Calculated properties

cubic BAs [F$\bar{4}$3m, No. 216] was studied in AM05, where its TO phonon at Γ equals 691 cm⁻¹. Experiment gives BAs (F-43m) a zone-centre TO phonon of 704 cm⁻¹ (zincblende, 11B-dominated mode in natural-isotope BAs, no LO-TO splitting observed, Raman spectroscopy).
Within DFT (PBE), scheelite-type MoPbO$_4$ (remark: the highest polar mode's) is found to have a TO phonon at Γ of 744 cm⁻¹.
scheelite-type WCaO$_4$ was studied in HSE06 hybrid DFT (remark: the highest polar mode's), where its TO phonon at Γ equals 805 cm⁻¹.
rhombohedral FeCuO$_2$ was studied in r²SCAN+D4 (remark: the highest polar mode's), where its TO phonon at Γ equals 623 cm⁻¹.
Within B3LYP, TlCl [Pm$\bar{3}$m, No. 221] (remark: negative for an imaginary frequency, so the structure is unstable in this method) is found to have a TO phonon at Γ of -30.3 cm⁻¹. Experiment gives TlCl (Pm-3m) a zone-centre TO phonon of 63.7 cm⁻¹ (single crystal, 298 K).
bismuthinite (Bi2S3) [Pnma] was studied in revPBE+D3 (remark: the highest polar mode's), where its TO phonon at Γ equals 298 cm⁻¹.
Within PBE+D3, cubic SrCl$_2$ is found to have a TO phonon at Γ of 139 cm⁻¹. Experiment gives it a zone-centre TO phonon of 141 cm⁻¹ (fluorite, single crystal, infrared).
rock-salt CaS [Fm$\bar{3}$m, No. 225] was studied in LAK, where its TO phonon at Γ equals 227 cm⁻¹. Measurements on it find a zone-centre TO phonon of 229 cm⁻¹.
Within revTPSS, rock-salt PbSe [Fm$\bar{3}$m, No. 225] is found to have a TO phonon at Γ of 54.2 cm⁻¹. When it is measured, the zone-centre TO phonon is 44 cm⁻¹ (NaCl type, 77 K).
Within r²SCAN0, rock-salt SrO [Fm$\bar{3}$m, No. 225] is found to have a TO phonon at Γ of 224 cm⁻¹. Experiment gives it a zone-centre TO phonon of 229 cm⁻¹.
Within HSEsol, rhombohedral CrBr$_3$ (remark: the highest polar mode's) is found to have a TO phonon at Γ of 320 cm⁻¹.
B1 PbTe was studied in OFR2, where its TO phonon at Γ equals 38.9 cm⁻¹. When it is measured, the zone-centre TO phonon is 3.9 meV (far-infrared reflection).
pyrochlore Ti$_2$Y$_2$O$_7$ was studied in HSE06 hybrid DFT (remark: the highest polar mode's), where its TO phonon at Γ equals 555 cm⁻¹.
α-KHF$_2$ [I4/mcm, No. 140] was studied in DFT (PBEsol) (remark: the highest polar mode's), where its TO phonon at Γ equals 1572 cm⁻¹.
Within r²SCAN+D4, cubic SrF$_2$ is found to have a TO phonon at Γ of 224 cm⁻¹. Measurements on it find a zone-centre TO phonon of 224 cm⁻¹ (fluorite, 100 K).
Within LAK, rock-salt CaSe [Fm$\bar{3}$m, No. 225] is found to have a TO phonon at Γ of 176 cm⁻¹. Experimentally, it has a zone-centre TO phonon of 168 cm⁻¹.
zinc-blende InSb was studied in r²SCAN+D3, where its TO phonon at Γ equals 178 cm⁻¹. As measured, it has a zone-centre TO phonon of 186 cm⁻¹.
Within revTPSS, cubic ZrBaO$_3$ [Pm$\bar{3}$m, No. 221] (remark: the highest polar mode's) is found to have a TO phonon at Γ of 503 cm⁻¹.
Within r²SCANh, wakefieldite (VYO$_4$) (remark: the highest polar mode's) is found to have a TO phonon at Γ of 832 cm⁻¹.
Within rev-vdW-DF2, zinc-blende InP is found to have a TO phonon at Γ of 290 cm⁻¹. Experimentally, InP (F-43m) has a zone-centre TO phonon of 304 cm⁻¹ (300 K, Raman).
Within PBE+D3, NaCl-type LiH is found to have a TO phonon at Γ of 682 cm⁻¹. As measured, it has a zone-centre TO phonon of 584 cm⁻¹ (table mostly at 300 K).
Within r²SCAN+D4, zinc-blende AlAs is found to have a TO phonon at Γ of 362 cm⁻¹. In the lab, it shows a zone-centre TO phonon of 361 cm⁻¹.
ceria (CeO2) [Fm-3m] was studied in BLYP, where its TO phonon at Γ equals 241 cm⁻¹. When it is measured, the zone-centre TO phonon is 274 cm⁻¹ (F1u mode).
rock-salt PbS was studied in r²SCAN+rVV10 (remark: from a repeat of the vibrations alone), where its TO phonon at Γ equals 63.3 cm⁻¹. Measurements on it find a zone-centre TO phonon of 8.1 meV (rock salt, 4 K).